Calculated properties

r2SCAN+U predicts that Cl4 Co1 Li2 (space group P2/m) has a hole mass (along b) of 0.69 m_e and a hole mass (at 35° from the normal to the ab plane) of 12 m_e.
r2SCAN gives Au2 La1 Zn6 (space group P4/mmm) a wavelength (dip in reflectance) of 700 nm and a reflectance (dip in reflectance) of 60 %.
r2SCAN predicts that Ge1 H1 Li1 Sr2 (space group P2₁/m) has an electron mass (at 8° from a) of 0.55 m_e, an electron mass (along b) of 0.69 m_e and an electron mass (at 8° from the normal to the ab plane) of 1.6 m_e.
r2SCAN+U predicts that Mg1 Ni1 O8 P2 Sr1 (space group P1̄) has a mean Bader basin volume (Sr) of 16.9 Å³, a mean Bader basin volume (Mg) of 5.0 Å³, a mean Bader basin volume (Ni) of 8.8 Å³, a mean Bader basin volume (P) of 2.8 Å³ and a mean Bader basin volume (O) of 14.5 Å³.
r2SCAN predicts that Cu2 Pd1 Se4 Sn1 (space group I4̄2m) has a states at the Fermi level of 0.69 per eV per atom.
r2SCAN with spin–orbit coupling gives C₁₃H₁₆N₄O₄S (space group P1̄) a valence spin splitting of 0.00 meV, a valence spin splitting coefficient α of 0.00 eV Å, a conduction spin splitting of 0.00 meV and a conduction spin splitting coefficient α of 0.00 eV Å.
r2SCAN+rVV10 shifted to the HSE06 gap gives Bi1 Ca2 Li2 Sb1 (space group P6̄m2) a refractive index at 589 nm (across c) of 3.75 and a refractive index at 589 nm (along c) of 4.00.
r2SCAN predicts that Ag4 Ca1 La1 (space group Imm2) has a plasma frequency of 3.90 eV, a rms Fermi velocity of 4.98 ×10⁵ m/s, a resistivity times mean free path of 17.3 ×10⁻¹⁶ Ω m², a lowest plasma frequency of 3.35 eV, a highest plasma frequency of 4.69 eV and a resistivity times mean free path along best axis of 12.6 ×10⁻¹⁶ Ω m².